DFT results

ZnO (P63mc) with V on 6.25% of the Zn sites (2.6×10²¹ cm⁻³), periodic array of neutral dopants, at the undoped r2SCAN lattice, no spin-orbit coupling; HSE06 on r2SCAN geometries (remark: not checked against measurements); calculated mean energy of the majority-spin V d level in the gap above the valence band edge 0.85 eV; calculated minimum energy of the spin-majority V d level in the band gap, measured from the valence band maximum 0.79 eV; calculated top of the spin-majority V d states within the gap relative to the valence band maximum 0.92 eV; occupation of the V d level in the gap, majority spin 100 %; percentage of the majority-spin V d level in the gap residing on V 75 %
Si3Ge (P-4m2) with V on 2.08% of the Si sites (7.5×10²⁰ cm⁻³), ordered alloy, periodic array of neutral dopants, site beside 2 Si and 2 Ge, at the undoped r2SCAN lattice, site symmetry mm2, no spin-orbit coupling; TASK on r2SCAN geometries (remark: not checked against measurements; another form is close in energy, and other methods may prefer it); calculated mean energy of the majority-spin V d level in the gap above the valence band edge 0.15 eV; calculated minimum energy of the spin-majority V d level in the band gap, measured from the valence band maximum 0.05 eV; calculated top of the spin-majority V d states within the gap relative to the valence band maximum 0.22 eV; occupation of the V d level in the gap, majority spin 7.0 %; percentage of the majority-spin V d level in the gap residing on V 85 %